DFT results

When the reaction CH3CH2OH* → CH3CHOH* + H* on Rh(111) precovered with 6.0 Cl per nm² (1.01 nm² cell) is calculated with rev-vdW-DF2 (remark: this method missed its lab check on clean surfaces' barriers), the E_TS − E_IS, with the adsorbed reactant as initial state is 0.80 eV, the reverse barrier height, E_b,rev, from products at infinite separation on the surface is 0.54 eV and the ΔE_a,app (covered − clean), with gas-phase reference states is 0.04 eV.
When the surface reaction MoOF4_ads → MoOF3_ads + F_ads on single-crystal Mo(110) is calculated with r²SCAN+rVV10//rev-vdW-DF2 (remark: the same calculation in rev-vdW-DF2 missed its lab check; it probably has a faster way to split), the E_TS − E_IS, with the adsorbed reactant as initial state is 0.09 eV and the E_TS relative to the gas-phase reactant is -4.10 eV.
When the reaction AlH2(Me-amd)* → AlH2* + Me-amd* on Ru(0001) (Me-amd: N,N'-dimethylacetamidinate) is calculated with r²SCAN+rVV10//rev-vdW-DF2 (remark: the same calculation in rev-vdW-DF2 missed its lab check), the E_TS − E_IS, with the adsorbed reactant as initial state is 0.55 eV and the E_TS relative to the gas-phase reactant is -3.55 eV.